Calculated properties

r2SCAN+rVV10 run on BF3 adsorbed on W(110), with half a layer of O in threefold hollows (2×1), coverage 0.88 per nm², intact finished: q_ads (Bader, net) = -0.01 e, adsorbate-induced work function change = 0.57 eV
transition-state theory on HSE06-D3(BJ)//r2SCAN+rVV10 run on Ge(100)-(2×1) with H-Ge-Ge-H surface dimers (one H per dimer atom), PCl3 adsorbed, 1.28 nm² of surface per supercell (remark: not checked against measurements) finished: 150 °C rate constant for desorption as the intact molecule, as log10(k/s⁻¹) = 11.8, 250 °C rate constant for desorption as the intact molecule, as log10(k/s⁻¹) = 12.7
HISS + transition-state theory with r2SCAN prefactors run on interstitial H in amorphous In-Ga-Zn oxide (In:Ga:Zn = 1:3:2), 168-atom sample no. 4 (remark: a learned potential made the glass; the activation energy is too high, to judge by measurements; the highest saddle's energy is only estimated) finished: Ea of defect diffusion in charge state +1, 100–400 °C = 1.29 eV, log₁₀(D₀ / cm² s⁻¹) for charge state +1, 100–400 °C = -1.5
DFT (r2SCAN) run on H interstitial in amorphous In-Ga-Zn-O (In:Ga:Zn = 4:2:3), simulation cell of 168 atoms, sample ID 4 (remark: a learned potential made the glass; not checked against measurements) finished: average energy across every O site relative to the most stable form found, +1 charge state = 1.15 eV, σE over all O sites, q = +1 = 0.39 eV
r2SCAN+rVV10 run on clean (0001) surface of ruthenium, reaction SiH2(NEt2)2 → C8H21N2Si* + H* (by C-H scission; SiH2(NEt2)2 = bis(diethylamino)silane), 1.57 nm² of surface per supercell (remark: this method missed its lab check on barriers; a lower path may exist; other bonds change too) finished: ΔE‡ relative to the separated reactants = -3.67 eV, largest barrier from a minimum on the path itself = 0.64 eV
LAK on r2SCAN geometries run on amorphous multicomponent oxide with In, Ga and Zn cations in a mole ratio of 3:1:2, Zn atom (bonded to 5 O at 1.90 to 2.43 Å), quenched, defect-free, sample ID 3 (remark: such values missed their lab check; a learned potential made the glass) finished: nuclear quadrupole coupling constant C_Q of ⁶⁷Zn = -18.0 MHz
r2SCAN on HSE06 geometries run on hexagonal BN, vacancy–vacancy complex (V(B)–V(N)), at the measured lattice, charge -1, spin 1/2, about C2v symmetry, nucleus: N with 3 B at 1.44 to 1.50 Å, 2.48 Å from the atom with the most spin, mean of 2 alike finished: ¹⁴N quadrupole coupling constant e²qQ/h = 0.30 MHz, local spin population from Voronoi analysis = 0.023 electrons
PBEsol ΔSCF on r2SCAN+rVV10 geometries run on bare Mo(110), surface Mo atom (bonded to 10 Mo, and to Cl of the adsorbate; level with the adsorbate-free surface's top heavy atom; one of 7 alike) beside reacted Si(nPr)Cl3 (split into C3H7Si (on Mo) and 3 × Cl (on Mo)), coverage 0.89 per nm² (remark: its lab check passed, but had no case like this; other products may be lower) finished: Mo 3d5/2 binding energy (referenced to the Fermi level, calibrated to one measured line) = 227.72 eV, Mo 3d5/2 binding energy shift relative to the substrate peak = -0.17 eV
HSE06 on r2SCAN geometries run on amorphous In2O3, In atom (bonded to 7 O at 2.18 to 2.42 Å), defect-free, quenched sample 1 (remark: such values missed their lab check, which had only other elements; a learned potential made the glass) finished: QCC C_Q for In-115 = -151 MHz
rev-vdW-DF2 run on bond scission in CCHCO* to give CHC* and CO* on Ir(111) with a pre-existing CH3C adlayer of density 4.8 nm⁻², slab area 1.03 × 10⁻¹⁴ cm² per cell finished: transition-state C–C bond length for the bond being broken = 2.16 Å, abs(ν_imag) at the TS, rigid slab = 537 1/cm, Bader charge on the adsorbate in the transition state (net) = -0.64 e, ZPE correction to the forward barrier = -0.10 eV
RPBE on r2SCAN+rVV10 geometries run on one Na atom adsorbed on 2% biaxially tensile-strained free-standing monolayer h-BN with a single B vacancy (remark: not checked against measurements; leaving the opening costs more) finished: trans-sheet penetration energy barrier measured from the as-landed position = 2.93 eV
HSE06 on r2SCAN geometries run on a-InGaZnO4 at a low density of 4.75 g/cm³, H on metal at an O vacancy holding one H (charge -1; with two electrons trapped on metals) (remark: such values missed their lab check, which had only other elements; a learned potential made the glass; some sites may ionize in a larger cell; some sites aren't minima in HSE06; some sites include a lasting rearrangement of the glass; most sites are probably less stable than at charge +1) finished: size of the quadrupole coupling C_Q of ²H (mean over the 4 sites where it's bonded to 1 In and 1 Ga) = 0.080 MHz, size of the quadrupole coupling C_Q of ²H (mean over the 3 sites where it's bonded to 1 In and 1 Zn) = 0.065 MHz